Calculations on O interstitial close to the Ge(001)/Al$_{2}$O$_{3}$ interface (0.5 Å into the Ge from interface 2, the lower (001) face of Ge against Al2O3, bonded to 3 Ge at charge 0, bonded to 1 Al + 2 Ge at charge -2) with HSE06 (remark: one site in one model; one charge is only metastable; includes a wider rearrangement of the stack; the defect moves or rebonds away from this site; not converged with the cell's size; this method missed its lab check) yield an energy of the 0/-1 charge transition level above the valence-band maximum of germanium of 0.87 eV, an E$_{C}$ − E$_{t}$ (0/-1, Ge) of -0.20 eV, an ε(0/-1) − E$_{VBM}$, a-Al$_{2}$O$_{3}$ of 3.12 eV and a CTL (0/-1) depth below the a-Al$_{2}$O$_{3}$ CBM of 2.31 eV.
Calculations on an O vacancy near the GeO$_{2}$-on-Ge(001) interface after H addition to the defect (a-GeO$_{2}$ side of interface 1, d = 0.4 Å) with r2SCAN (remark: one site in one model; a metastable level in HSE06; the passivant doesn't stay bonded at the defect; the same calculation in HSE06 missed its lab check) yield an energy of the +1/0 charge transition level above the valence-band maximum of germanium of 0.21 eV.
With HISS, we obtain for an O vacancy near the HfO$_{2}$-on-Ge(001) interface after H addition to the defect (a-HfO$_{2}$ region, 0.4 Å from interface 1 (top face of Ge(001) facing HfO$_{2}$)) (remark: one site in one model; the passivant doesn't stay bonded at the defect; includes a wider rearrangement of the stack; the same calculation in HSE06 missed its lab check) an energy of the +3/+1 charge transition level above the valence-band maximum of germanium of 0.25 eV.